formula	case	theory	remark	result
gaseous TiF4	name: titanium tetrafluoride	r2SCAN-D4//ωB97X-D3(BJ)	-	vertical ionization energy 14.33 eV
amorphous SiO2 with 4.1 OH per nm²	tetrakis(dimethylamido)hafnium adsorbed on a full inhibitor layer of 1,3-diisopropylimidazol-2-ylidene (bound by IiPr + H* → C9H17N2*; 0.7 per nm²), 1.45 nm² cell	rev-vdW-DF2//r2SCAN+rVV10	not checked against measurements; includes a rearrangement of the surface; one patch of a glass that a learned potential made; the slab has a lower form	molecular ΔE_ads (negative for binding) -1.23 eV
intermediate of the gas-phase ligand exchange Pt(CH3)2(cod) + Si2H6 → PtH(CH3)(cod) + CH3SiH2SiH3	singlet, whose only reacting bonds are the old Pt-C and the new Pt-H; cod: 1,5-cyclooctadiene	ωB97X-D3(BJ)	-	S − S(separated reactants) at 298 K and 1 bar -173.1 J/(mol K); Pt–Si bond length (additional bond between the reactants) 2.30 Å; Mayer bond order of the additional Pt–Si bond between the two reactants 0.88; q_Hirshfeld (first reactant fragment) 0.20 e
MoS2 monolayer	recoil ejection of S from the surface, kick 25° from the outward normal at a random open azimuth to the S atom, which has 3 S-Mo bonds to the surface and is outermost, 1.40 nm² cell at 0 K	RPBE on r2SCAN geometries	not checked against measurements	rigid dissociation energy for loss of neutral S (no atoms relaxed) 5.38 eV